DFT results

| Compound | Symmetry | Case | Theory | Remark | Result |
|---|---|---|---|---|---|
| monoclinic ZrO<sub>2</sub> | - | Nb<sub>Zr</sub>–F<sub>i</sub>, charge -2, spin 1, about C1 symmetry | HSE06 | - | total spin population on the F atoms 0.01 electrons; total spin population on the Nb atoms 1.46 electrons; total spin population on the O atoms 0.40 electrons; total spin population on the Zr atoms 0.13 electrons |
| HfZrO<sub>4</sub> | Pc | F<sub>O</sub>–Y<sub>Hf</sub>, polar orthorhombic phase, Hf and Zr in alternate (001) planes, charge +1, spin 1/2, on the O site with 2 Hf and 1 Zr at a mean 2.11 Å, about C1 symmetry | PBEsol on HSE06 geometries | a lower, rearranged state exists | total spin population on the F atoms 0.00 electrons; total spin population on the Hf atoms -0.01 electrons; total spin population on the O atoms 1.03 electrons; total spin population on the Y atoms 0.00 electrons; total spin population on the Zr atoms -0.02 electrons |
| anatase TiO<sub>2</sub> | - | F<sub>O</sub>–Y<sub>Ti</sub>, charge +1, spin 1/2, about C2v symmetry | DD-PBE0 on HSE06 geometries | a lower, rearranged state exists | total spin population on the F atoms 0.00 electrons; total spin population on the O atoms 1.05 electrons; total spin population on the Ti atoms -0.05 electrons; total spin population on the Y atoms 0.00 electrons |
| hafnon (HfSiO<sub>4</sub>) | - | F<sub>O</sub>–H<sub>i</sub>, charge -1, spin 1/2, about C1 symmetry | PBEsol on HSE06 geometries | this charge is never the stable one | total spin population on the F atoms 0.03 electrons; total spin population on the H atoms 0.07 electrons; total spin population on the Hf atoms 0.61 electrons; total spin population on the O atoms 0.23 electrons; total spin population on the Si atoms 0.06 electrons |
| cubic In<sub>2</sub>O<sub>3</sub> | - | F<sub>O</sub>–Zn<sub>In</sub>, charge +1, spin 1/2, on the In site with 6 O at a mean 2.19 Å, about C1 symmetry | PBEsol on HSE06 geometries | - | total spin population on the F atoms 0.00 electrons; total spin population on the In atoms -0.01 electrons; total spin population on the O atoms 0.95 electrons; total spin population on the Zn atoms 0.06 electrons |
| ferroelectric orthorhombic HfO<sub>2</sub> | - | F<sub>O</sub>–Ti<sub>Hf</sub>, charge -1, spin 1, on the O site with 3 Hf at a mean 2.10 Å, about C1 symmetry | r2SCAN on HSE06 geometries | the electron may be partly the host's own | total spin population on the F atoms 0.03 electrons; total spin population on the Hf atoms 0.13 electrons; total spin population on the O atoms 0.23 electrons; total spin population on the Ti atoms 1.60 electrons |
| hexagonal La<sub>2</sub>O<sub>3</sub> | - | F<sub>O</sub>–Ge<sub>La</sub>, charge -1, spin 1/2, on the O site with 4 La at a mean 2.39 Å, about C1 symmetry | DD-PBE0 on HSE06 geometries | this charge is never the stable one | total spin population on the F atoms 0.01 electrons; total spin population on the Ge atoms 0.49 electrons; total spin population on the La atoms 0.15 electrons; total spin population on the O atoms 0.35 electrons |
| ZrSiO4 | I41/amd | F on O's site next to interstitial H, charge -1, spin 1/2, about C1 symmetry | HSE06 | - | total spin population on the F atoms 0.02 electrons; total spin population on the H atoms 0.05 electrons; total spin population on the O atoms 0.17 electrons; total spin population on the Si atoms 0.03 electrons; total spin population on the Zr atoms 0.73 electrons |